formula & space group & case & method & remark & result \\
\hline
Ba4Zn3Ge & Pmm2 & - & DFT (r2SCAN) & - & average DOS within approximately ±0.4 eV of the Fermi level 0.849 states/eV per atom \\
BaPt2Zn4 & P42/mnm & Ir substituting for Pt, 1 in 8 & DFT (r2SCAN) & - & energy of substitution 1.13 eV \\
Cd2ZnHg5S2Te6 & Cm & - & PBEsol+D3 & doubtful: it includes the strain energy of another functional's geometry & excess enthalpy over a mechanical mixture of Pmm2 CdHg3STe3 and Pmm2 CdZn3STe3 0.039 meV per atom \\
Au4InBi & Cmcm & - & r²SCAN-L & doubtful & average DOS within approximately ±0.4 eV of the Fermi level 0.388 states/eV per atom \\